| crystal | space group | system | theory | remark | work function [eV] | measured |
|---|---|---|---|---|---|---|
| Ti2Mo3 | - | (100) film, about 13 Å thick ({211} on the underlying cubic axes), with Ta for the outermost Ti | RPBE | - | 3.66 | - |
| Ta5As4 | I4/m | (110) surface, 6.9 Å film | GGA-PBEsol | - | 4.02 | - |
| B20 NiSi | P213 | (001) surface, 6.7 Å film | r²SCAN | - | 4.67 | NiSi (Pnma): work function 4.82 eV |
| CuSn3O4 | Pmm2 | sheet, 3 layers | r²SCAN+rVV10 | doubtful | 4.90 | - |
| orthorhombic TiW4 (010) surface | Fmmm | 9.0 Å thick film | GGA-PBE | - | 4.77 | - |
| MoGeSi | I4mm | (110) surface, 9.2 Å film | GGA-PBEsol | - | 4.32 | - |
| ZrSe3 | P21/m | sheet, 2 layers | GGA-PBE | - | 5.15 | - |
| Sn2Ge2H | - | sheet | GGA-PBEsol | - | 4.46 | - |